crystal & space group & functional & mean atomic volume [A^3/atom] \\
\hline
TlInP2 & I-42d & r2SCAN & 26.6 \\
Pd6Hg2Sb & Cmmm, #65 & r2SCAN & 17.4 \\